optB88-vdW gives a sheet of PbCl2 (on the lattice of PbBr2) an E_vac − E_VBM of 7.6 eV.

HSE03 gives a 2D sheet of PbMnCl₂I₂ (under an in-plane biaxial strain of +1.2%) an E_vac − E_VBM of 6.7 eV.

r2SCAN predicts that a 2D sheet of ScTeCl (uniaxially strained by +2% along a shortest lattice vector) has an E_vac − E_VBM of 7.2 eV.

PBE predicts that a 2D sheet of BiSbSeTe₂ (uniaxial Δa/a0 = +3% at fixed transverse dimensions, with a the shortest lattice vector) has an E_vac − E_VBM of 5.2 eV.

r2SCAN predicts that a 2D sheet of ZnSiCl₆ has an E_vac − E_VBM of 7.9 eV.

PBEsol gives a sheet of WSSe an E_vac − E_VBM of 5.4 eV.

LDA gives a 2D sheet of Bi₂S₃ (same cell size and shape as Bi₂Se₃) an E_vac − E_VBM of 6.6 eV.

LDA gives a sheet of MgZnPI (remark: doubtful) an E_vac − E_VBM of 3.4 eV.

PBEsol gives a 2D sheet of In₅GaTe₂Se₄ (under an in-plane biaxial strain of -3%) (remark: doubtful) an E_vac − E_VBM of 5.1 eV.

PBE gives a 2D sheet of CdCl₂ an E_vac − E_VBM of 8.0 eV.

PBE0@PBE predicts that a 2D sheet of Bi₃InSeSTe₄ (remark: doubtful) has an E_vac − E_VBM of 5.8 eV.

HSE06@PBE predicts that a 2D sheet of BiSbTe₃ (under an in-plane biaxial strain of +1.5%) (remark: doubtful) has an E_vac − E_VBM of 5.3 eV.

PBEsol predicts that a 2D sheet of InGaS₂ (remark: doubtful) has an E_vac − E_VBM of 6.6 eV.

PBEsol predicts that a 2D sheet of GeP (under an in-plane biaxial strain of -0.5%) has an E_vac − E_VBM of 5.6 eV.

HSE06@PBE predicts that a sheet of Sn3Se4S2 (-2% uniaxial strain in its plane, at right angles to a shortest lattice vector) has an E_vac − E_VBM of 6.6 eV.

PBE+SOC gives a 2D sheet of MoSSe (under an in-plane biaxial strain of -2%) (remark: doubtful) an E_vac − E_VBM of 5.1 eV.

revTPSS predicts that a sheet of HfTiS4 (+1% biaxial strain in its plane) has an E_vac − E_VBM of 6.3 eV.

HSE06 predicts that a 2D sheet of HgI₂ has an E_vac − E_VBM of 7.1 eV.

PBEsol predicts that a 2D sheet of TlI (under an in-plane biaxial strain of +0.5%) has an E_vac − E_VBM of 5.2 eV.

PBEsol gives a sheet of SnSSe (remark: doubtful) an E_vac − E_VBM of 5.6 eV.

PBEsol predicts that a 2D sheet of W₂SnS₅Se (remark: doubtful) has an E_vac − E_VBM of 5.5 eV.

PBEsol gives a sheet of GaSe (-1.2% biaxial strain in its plane) an E_vac − E_VBM of 5.9 eV.

PBEsol predicts that a sheet of BiSb3Se3Te3 (+3% uniaxial strain in its plane, at right angles to a shortest lattice vector) (remark: doubtful) has an E_vac − E_VBM of 5.5 eV.

PBE predicts that a 2D sheet of WMoS₂Se₂ (uniaxial Δa/a0 = +3.2% at fixed transverse dimensions, with a the shortest lattice vector) has an E_vac − E_VBM of 5.5 eV.

r2SCAN predicts that a 2D sheet of WSe₂ has an E_vac − E_VBM of 5.3 eV.

LDA predicts that a 2D sheet of GeBiSbS₄ (remark: doubtful) has an E_vac − E_VBM of 6.1 eV.

LDA predicts that a 2D sheet of MnFeP₂Se₆ has an E_vac − E_VBM of 5.0 eV.

PBE gives a 2D sheet of PbFI an E_vac − E_VBM of 6.6 eV.

PBE gives a 2D sheet of In₃Al₂GaSe₆ (uniaxial Δa/a0 = +2.25% at fixed transverse dimensions, with a the shortest lattice vector) (remark: doubtful) an E_vac − E_VBM of 6.1 eV.

rev-vdW-DF2 gives a 2D sheet of WAsBr (remark: doubtful) an E_vac − E_VBM of 5.8 eV.

LDA predicts that a 2D sheet of WMoS₄ (under an in-plane biaxial strain of +2%) has an E_vac − E_VBM of 6.0 eV.

LDA+SOC predicts that a sheet of PtSSe (+1% biaxial strain in its plane) (remark: doubtful) has an E_vac − E_VBM of 6.4 eV.